Simulation summary

1. LaRhPdGa2 in P4/nmm, no. 129: r2SCAN L* (CIELAB colour) 80, CIELAB a* 0.00, CIE b* 7, chroma in the CIE L*a*b* colour space 7
2. Hf3Fe5P4 in Pm, no. 6: r2SCAN density of electronic states at εF 0.41 per eV per atom